| crystal | system | functional | remark | mean length of the stretching bonds [Å] |
|---|---|---|---|---|
| α-cristobalite SiO2(101) with a single-silanol density of 4.9 nm⁻² | band of the Hf-O stretch of O bonded to Hf and In (mixed with the bend of OH bonded to Si; one mode per cell) at the reacting site after the step In-O-H* + HfCl4 → In-O-HfCl3* + HCl (earlier: InMe3 binds at O-H and loses Me as CH4, then H2O replaces the grafted group's Me with OH, releasing CH4 (twice)), 1.6 nm² surface cell | DFT (PBEsol) | another conformer than in r2SCAN+rVV10; the product may have lower forms | 1.867 |